Formula	Symmetry	Theory	Result
Rb₃TlTe₂O₈	P3̄m1	r²SCAN	atomic volume 20.9 Å³ per atom
TlMoO₂F₃	Imma	r2SCAN+rVV10	conduction-band effective mass along a 2.8 m_e; effective mass of electrons along the crystallographic c axis 3.0 m_e; effective electron mass in the b direction 4.1 m_e